Computed values

Task: estimate the r2SCAN+D3(BJ)-ATM result for Na substituting for La in rhombohedral LaGaO3 (space group R-3c) (1 in 6).
Answer: total spin magnetic moment of the cell 2 Bohr magnetons and largest local spin magnetic moment μ_spin 0.297 Bohr magnetons